Computed values

Q: What does rev-vdW-DF2 give for a sheet of orthorhombic ordered Sn0.5Ge0.5S [No. 26] (4 monolayers)?
A: The average distance from each atom to its closest neighbor is 2.510 angstrom, the thickness t measured between outermost atomic centres is 19.14 angstrom and the average interlayer distance d is 5.454 angstrom.